First-principles data

formula  case  functional  remark  initial-state contribution to the O 1s binding energy shift from the average over O atoms in the defect-free film [eV]  change in the atom's initial-state O 1s binding energy on introducing the defect [eV]
am-InGaZnO4  O atom (bonded to 1 Ga and 2 Zn; to 1 In, 1 Ga and 2 Zn without the defect; 2.76 Å from the defect) at interstitial H (charge -1; as a hydroxyl; nearest metals Zn at 2.3 Å, Ga at 2.5 Å, Zn at 2.8 Å, Ga at 2.9 Å and Ga at 3.2 Å)  DFT-r2SCAN  not checked against measurements; a learned potential made the glass; it may ionize in a larger cell; metals trap two of the electrons, and in HSE06 such forms are almost never as stable as charge +1; includes a lasting rearrangement of the glass; without the cell's charged background, about 0.2 eV higher per unit of positive charge; with the core hole its sign may differ  -0.22  -0.56